Computed values

Q: What does RPBE give for Sn6 cluster adsorbed on clean ZrN(100) (without surface reaction) (remark: the same calculation in r2SCAN+rVV10 missed its lab check; the program warned about an electronic state; the flat form isn't level)?
A: The energy of the heaped or upright form relative to the flat-lying form is 0.30 eV.

Q: What does rev-vdW-DF2 give for Si3H8 on MnP-type RhSi(011) (axes b < a < c), Si termination, precovered with 12.6 Si per nm² (lateral cell area: 1.58 nm²) (remark: the search may have missed a lower arrangement of the layer)?
A: The total net Bader charge summed over the adsorbate atoms is -0.06 e, the work-function difference between the surface with and without the adsorbate is -0.02 eV and the maximum harmonic vibrational wavenumber of the adsorbate is 2152 cm^-1.

Q: What does r²SCAN+rVV10 give for a Si dangling bond (backed by three O) near the interface of SiO2 on Si(001) (model 3) (3.6 Å into the amorphous SiO2 from interface 2, total charge 0, reaction: Si-H + H2O → Si-OH + H2) (remark: one path at one site in one model; not checked against measurements)?
A: The energy of the reaction's starting structure, taking the isolated uncharged passivated site plus H2O in vacuum as zero is -0.47 eV, the transition-state energy relative to the isolated neutral passivated site and gas-phase H2O is 1.03 eV and the relative energy of the final state (zero = neutral passivated site alone + H2O gas) is -1.16 eV.

Task: estimate the PBE0-D3(BJ) on r²SCAN+rVV10 geometries result for one N2 molecule in silicon-rich hydrogenated amorphous silicon nitride (SiN:H) with 13% H (modelled as Si52N56H16) (at one cell's lowest site, centred 2.54 Å from the nearest atom of the undisturbed glass, closest contact N to H 2.44 Å) (remark: not checked against measurements; the glass is a bond-switching model; for the intact gas, which may also react with the glass).
Answer: solution energy (relative to the free gas, negative if bound) -0.23 eV

Task: estimate the PBEsol on r²SCAN+rVV10 geometries result for a free-standing (001) film of 6 cation layers cut from polar orthorhombic (Pca21) ZrO2 (polar axis c, 1×2 cell, with 2 × (OH⁻ added on the positive face and H⁺ added on the negative face), doped with 1 Ca for Zr and 1 O vacancy per 53 Å² cell, dopants in the middle layers) (remark: not checked against measurements; includes a rearrangement of a face).
Answer: E_sol per Ca (rocksalt CaO → monoclinic ZrO2) -0.173 eV per Ca

Q: What does ωB97M-V//ωB97X-D3(BJ) give for the gas-phase dissociation AsMe2(NiPr2) → AsMe(NiPr2) + CH3 (remark: not checked against measurements)?
A: The bond strength (BDE, 0 K) is 2.64 eV.

Q: What does ωB97M-V/SMD//B3LYP-D4 give for the aqueous cleavage of the In-P bond of In(OH)2(H2O)-PH2 (a cluster model of InP) by acid hydrolysis with H3O⁺ (4 further explicit waters, etchant at 1 mol/L, hydrolysis) (remark: this method missed its lab check; the metal has fewer neighbors than in many solids, so may react far more easily than its film; the metal may hold too few waters; ωB97M-V's barriers on metals are below measured ones)?
A: The gas-phase ΔEel part of the activation Gibbs energy at 25 °C is 152.3 kJ/mol, the continuum solvation contribution to ΔG‡ at 25 °C is -46.5 kJ/mol, the zero-point correction to the Gibbs free energy barrier at 25 °C is -13.0 kJ/mol, the thermal enthalpy contribution to the Gibbs free energy of activation at 25 °C is -2.5 kJ/mol and the entropic component of the activation free energy (−TΔS, 25 °C) is 5.6 kJ/mol.

Q: What does HSE06 on r²SCAN geometries give for an O atom (bonded to 3 In and 1 Ga; 2.99 Å from the defect) at an O vacancy holding one H (charge +1; as H on metal; the missing O was bonded to 2 In and 2 Ga; nearest metals Ga at 1.8 Å, In at 2.2 Å, Ga at 2.3 Å, In at 2.4 Å and Ga at 3.4 Å) in amorphous In-Ga oxide (In:Ga = 2:1) (remark: such values missed their lab check; a learned potential made the glass; the structure isn't a minimum in HSE06; the sign means little, as η is near 1)?
A: The ¹⁷O quadrupolar coupling constant C_Q is 3.31 MHz.

Q: What does r²SCAN+rVV10//rev-vdW-DF2 give for the reaction Al(CH3)* → Al* + CH3* on Al-terminated Al3Ti(110) precovered with 5.7 Al(CH3) per nm² (lateral cell area: 1.4 nm²) (remark: the same calculation in rev-vdW-DF2 missed its lab check on clean surfaces' barriers; the layer rearranges into a lower form than its reference; the layer has a lower arrangement that the search missed; the barrier may be too high, as the path starts above the reactants' lowest state; the saddle has no imaginary mode on a rigid slab; the search may have missed a lower arrangement of the layer)?
A: The reverse activation barrier from the separately adsorbed products is 0.83 eV.

Task: estimate the r²SCAN+rVV10 result for a free-standing (111) film of 5 cation layers cut from monoclinic (P21/c) Hf0.5Zr0.5O2 (Hf and Zr in alternate planes, with 3 HCl taken up on each face per 49 Å² cell) (remark: not checked against measurements).
Answer: cation Bader charge averaged over cation layer 1 on both sides (layer 1 = outermost) 2.64 e, cation Bader charge averaged over cation layer 2 on both sides (layer 1 = outermost) 2.67 e and cation Bader charge averaged over cation layer 3 on both sides (layer 1 = outermost) 2.67 e

Q: What does r2SCAN meta-GGA give for polar orthorhombic (Pca21) ZrO2 with La on 6.25% of the cation sites and F on 3.12% of the anion sites (zero stress, single Zr30La2O62F2 SQS, homogeneous polarization switching via Pbcm, O ions crossing the cation planes) (remark: the same calculation in r2SCAN+rVV10 missed its lab check; real films switch at far lower fields)?
A: The Ec (intrinsic, max. path slope, forward) is 14.7 MV/cm and the intrinsic coercive field from max. dE/dP along the path, backward switching is 14.1 MV/cm.

Q: What does PBE0-D3(BJ)/SMD//B3LYP-D4 with no outer waters give for the aqueous conversion of [RuO(SO4)(H2O)4] (octahedral, triplet, ligand bound by 1 sulfuryl O) to [RuO(SO4)(H2O)3] (octahedral, triplet, ligand bound by 2 sulfuryl O) (balanced by liquid water; ligand, in any protonation state: sulfate) (remark: not checked against measurements)?
A: The standard free energy change ΔG° at 25 °C is 10.7 kJ/mol.

Q: What does PBEsol on HSE06 geometries give for Zn_Sn–Ta_Sn in rutile tin dioxide [P42/mnm] (charge +1, spin 1, about C1 symmetry, nucleus: Ta with 6 O at 1.86 to 2.09 Å, part of the defect, 4.9 Å from the atom with the most spin) (remark: transition-metal guests' couplings missed their lab check; not a gapped ground state in this method; the PAW potential made test molecules' isotropic parts too large; the isotropic part lacks core polarization)?
A: The isotropic hyperfine coupling constant of ¹⁸¹Ta is -1.97 MHz.

Task: estimate the PBEsol + Boltzmann transport result for LuAlSi [Cmcm] (remark: the same calculation in r2SCAN missed its lab check).
Answer: EMFP at 295 K, ∥ a (ρλ product / phonon-limited resistivity) 11.1 nm, b-axis electron mean free path at 295 K, ρλ/ρph 10.9 nm, electron mean free path λ along c at 295 K, from the ρλ product and the phonon-limited resistivity 14.1 nm, a-axis electron mean free path at 295 K (current-weighted average) 12.5 nm, current-weighted average electronic mean free path in the b direction at 295 K 11.5 nm and c-axis electron mean free path at 295 K (current-weighted average) 16.1 nm

Q: What does HSE06 hybrid DFT give for Zn_Ga–Ti_Ga in monoclinic gallium(III) oxide (charge +1, spin 1/2, on the Ga site with 4 O at a mean 1.84 Å and the Ga site with 6 O at a mean 2.00 Å, about C1 symmetry, nucleus: Ga with 4 O at 1.81 to 1.91 Å, 1.91 Å from the atom with the most spin) (remark: the isotropic part lacks core polarization)?
A: The smallest-magnitude principal value of the ⁶⁹Ga hyperfine tensor is -62.5 MHz, the intermediate-magnitude principal value of the ⁶⁹Ga hyperfine tensor is -64.0 MHz and the largest-magnitude principal value of the ⁶⁹Ga hyperfine tensor is -66.4 MHz.

Task: estimate the r²SCAN+rVV10 result for 1L H-MoTe2 on polar 1L Ga2Te3 (α-In2Se3 type) (2×2 on √3×√3 cells, rotated by 30°, the polar layer strained to fit, the polar layer's dipole away from H-MoTe2, which lies on its sixfold side) (remark: not checked against measurements).
Answer: valence band offset (H-MoTe2's edge minus the polar layer's) 0.197 eV, valence band edge of H-MoTe2 relative to the vacuum below the polar layer -4.297 eV, conduction band offset (H-MoTe2's edge minus the polar layer's) 1.030 eV and conduction band edge of H-MoTe2 relative to the vacuum below the polar layer -3.094 eV

Task: estimate the HSE06 hybrid DFT result for Cu_i–La_Hf in baddeleyite-type hafnia (charge -1, spin 1/2, about C1 symmetry, nucleus: Hf with 7 O at 2.10 to 2.26 Å and 1 Cu at 2.69 Å, 2.69 Å from the atom with the most spin) (remark: hardly checked against measurements for such a metal; this charge is never the stable one; the orbital term is left out, and may be large; the isotropic part lacks core polarization).
Answer: ¹⁷⁷Hf HFC principal value Aii (lowest in magnitude) -3.69 MHz, ¹⁷⁷Hf principal hyperfine coupling constant (middle by magnitude) -6.22 MHz and ¹⁷⁷Hf A-tensor eigenvalue of largest magnitude 6.72 MHz

Q: What does r²SCAN on HSE06 geometries give for Na_i–Al_Si in alpha-quartz silica (charge +1, spin 1/2, about C1 symmetry, nucleus: O with 2 Si at 1.60 to 1.63 Å, 2.57 Å from the atom with the most spin) (remark: HSE06, which gave the structure, may spread the hole too far; in a test radical the isotropic part was over 25% off the all-electron value)?
A: The a_iso(¹⁷O) is -13.6 MHz and the axial component of the ¹⁷O hyperfine tensor, (A∥ − A_iso)/2 is -13.5 MHz.

Task: estimate the r²SCAN molecular dynamics result for the recoil ejection of SiO from the surface of 2×1 reconstructed Si0.5Ge0.5(100) surface, each dimer atom bearing one H, with O added at a density of 6.5 per square nanometre (kick along the outward normal to the group SiO as a whole with ligands that it shared with its neighbours, which has 2 Si-Si, 1 Si-Ge and 1 O-Si bonds to the surface and whose Si lies 3.56 Å below the highest atom, 1.22 nm² cell at 0 K, one trajectory after a recoil of 11.18 eV).
Answer: net restoring force F acting on the recoiling SiO at 7.82 fs 5.32 eV/Å, net restoring force F acting on the recoiling SiO at 16.11 fs 5.98 eV/Å, net restoring force F acting on the recoiling SiO at 26.53 fs 4.29 eV/Å, net restoring force F acting on the recoiling SiO at 40.03 fs 1.54 eV/Å, net restoring force F acting on the recoiling SiO at 55.03 fs 0.43 eV/Å and net restoring force F acting on the recoiling SiO at 71.53 fs 0.27 eV/Å

Task: estimate the optB88-vdW//rev-vdW-DF2 result for the reaction MoCp(CO)2(NO)(g) + 7/2 O3(g) → Mo(s) + 4 CO2(g) + 3 CO(g) + 1/2 N2(g) + 5/2 H2O(g) (remark: this method missed its lab check, putting depositions too far uphill).
Answer: reaction energy from total electronic energies -25.08 eV, reaction free energy at 200 °C with each gas at 1 bar -28.85 eV, reaction free energy at 300 °C with each gas at 1 bar -29.63 eV and reaction free energy at 400 °C with each gas at 1 bar -30.40 eV

Q: What does harmonic transition-state theory on rev-vdW-DF2 give for the reaction Si3H8* → SiH3SiH2* + SiH3* on Si-terminated CoSi2(111) precovered with 1.8 PF3 per nm² (1.12 nm² cell) (remark: this method missed its lab check on clean surfaces' barriers)?
A: The base-10 logarithm of the forward reaction rate constant in s⁻¹ at 200 °C is 2.6, the base-10 logarithm of the forward reaction rate constant in s⁻¹ at 300 °C is 4.1, the base-10 logarithm of the forward reaction rate constant in s⁻¹ at 400 °C is 5.1 and the log10 of the reactive sticking probability at 300 °C, assuming no blocking by the layer is -7.3.

Q: What does RPBE-D3(0) on r²SCAN+rVV10 geometries give for single H atom on free-standing 1H-WSe2 (monolayer), two Se vacancies, one per face, at the shortest possible distance (at the saddle point for passage through the sheet)?
A: The net spin moment is 1 μ_B.

Q: What does HSE06 on r²SCAN geometries give for a Ga atom (bonded to 4 O; 2.92 Å from the defect) at interstitial H (charge -1; as a hydroxyl; nearest metals Zn at 2.2 Å, Zn at 2.5 Å, Ga at 2.5 Å, Ga at 2.7 Å and Ga at 2.7 Å) in amorphous gallium-zinc oxide (2:1 Ga:Zn) (remark: such values missed their lab check; a learned potential made the glass; the structure isn't a minimum in HSE06; metals trap two of the electrons; includes a lasting rearrangement of the glass)?
A: The nuclear quadrupole coupling constant C_Q of ⁷¹Ga is 5.0 MHz.

Q: What does LAK on r²SCAN geometries give for an O atom (bonded to 1 In, 1 Ga and 1 Zn; 3.26 Å from the defect) at interstitial H (charge +1; as a hydroxyl; nearest metals Ga at 2.3 Å, Zn at 2.4 Å, Zn at 2.5 Å, Zn at 2.7 Å and Ga at 2.9 Å) in amorphous In-Ga-Zn oxide (In:Ga:Zn = 1:3:2) (remark: such values missed their lab check; a learned potential made the glass; includes a lasting rearrangement of the glass)?
A: The ¹⁷O quadrupolar coupling constant C_Q is 5.98 MHz.

Q: What does r2SCAN meta-GGA give for N_O in anatase titanium dioxide (net spin moment: 0 μB for charge +1, 1 μB for charge 0, metastable defect configuration for charge +1) (remark: one charge is never the lowest (negative U); a lower electronic state was found)?
A: The offset ΔQ of the potential energy curve minima for charge states +1 and 0 is 1.52 amu^½ Å and the peak atomic displacement for the +1/0 charge-state pair is 0.13 Å.

Task: estimate the RPBE on rescaled r²SCAN geometries result for a freestanding 1.17-nm-thick (110)-oriented thin film of niobium [Im-3m] (slab of 5 atomic layers, ordered F adlayer (6.4 atoms/nm²) on the top surface, 300 K, transport along [1-1-1]) (remark: not checked against measurements).
Answer: ballistic conductance per unit width at E − EF = -0.2 eV 18.2 G₀/nm, ballistic conductance per unit width at E − EF = -0.1 eV 17.3 G₀/nm, ballistic conductance per unit width at E − EF = +0.1 eV 15.5 G₀/nm and ballistic conductance per unit width at E − EF = +0.2 eV 14.8 G₀/nm

Q: What does r²SCAN+rVV10 give for wurtzite Zn0.67Mg0.33O with S on 8.33% of the anion sites (stress-free, one quasi-random Zn32Mg16O44S4 cell, single domain)?
A: The clamped-ion piezoelectric constant e33 is -0.47 C/m², the ion-relaxation contribution to e33 is 1.84 C/m² and the clamped-ion C33 is 282 GPa.

Q: What does r2SCAN meta-GGA give for a Ga atom (bonded to 4 O; 2.68 Å from the defect) at interstitial H (charge +1; as a hydroxyl; nearest metals Ga at 2.5 Å, Ga at 2.6 Å, Ga at 2.6 Å, Ga at 2.7 Å and Ga at 3.3 Å) in amorphous Ga-Zn oxide (Ga:Zn = 5:1) (remark: such values missed their lab check; a learned potential made the glass; includes a lasting rearrangement of the glass)?
A: The nuclear quadrupole coupling constant C_Q of ⁷¹Ga is 19.3 MHz and the electric field gradient asymmetry parameter is 0.62.

Q: What does r²SCAN+rVV10 give for the reaction Si-O + HCl → Si-Cl + H-O of one molecule with one Si-O bond in amorphous SiOCN with 11 at.% H (Si40O40N18C10H14 model) (at one 1.66 Å bond picked as typical, with the attacked Si bonded to 2 O, 1 N and 1 C, and the leaving O to 2 Si at an angle of 120° to the bond, with the molecule beside it, before it reacts) (remark: the glass is a bond-switching model)?
A: The Bader charge on the attacked Si atom is 3.07 e, the Bader charge on the leaving O atom is -1.62 e, the net Bader charge on the reacting molecule's Cl is -0.40 e and the partial charge (Bader) on the transferred H is 0.38 e.

Task: estimate the r²SCAN ΔSCF on r²SCAN+rVV10 geometries result for an O atom (bonded to H and S; donating an H bond to O) of intact adsorbed MeSO3H on hydroxylated monoclinic ZrO2 (-111) facet with 4.5 μ-OH groups per nm² (surface coverage 0.75 nm⁻²) (remark: not checked against measurements; at best metastable, as a reacted form is lower; a bond of the surface opens).
Answer: core-level O 1s binding-energy shift (relative to O bonded to H and S in gaseous MeSO3H) -2.45 eV, initial-state part of the O 1s shift (relative to O bonded to H and S in gaseous MeSO3H) -0.87 eV and final-state (screening) part of the O 1s shift (relative to O bonded to H and S in gaseous MeSO3H) -1.58 eV

Task: estimate the r2SCAN meta-GGA result for the F-43m phase of SiGe with Mg-for-Si substitution at 6.25% of the Si positions (doping level 1.5×10²¹ cm⁻³) (neutral dopants arranged periodically in an ordered alloy, fixed undoped r2SCAN cell, without spin-orbit interaction) (remark: not checked against measurements).
Answer: Fermi energy below the valence band edge for jellium doping of the pure host to the same hole density 0.668 eV

Task: estimate the ωB97X-D3(BJ) result for an intermediate of the gas-phase insertion HfF4 + SiF2 → Hf(SiF3)F3 (singlet, with both the old and the new bonds).
Answer: length of the Hf–F bond that is cleaved in the reaction 2.26 Å, Mayer bond order (MBO) of the Hf–F bond cleaved during the reaction 0.30, Hf–Si separation for the bond created by the reaction 2.91 Å, Mayer bond order of the Hf–Si bond formed in the reaction 0.07, Si–F separation for the bond created by the reaction 1.75 Å and Mayer bond order of the Si–F bond formed in the reaction 0.74